Simulation summary

Within vdW-DF2, Cs3 F1 O4 S1 in P-43m is found to have an electron effective mass m* of 0.41 m_0.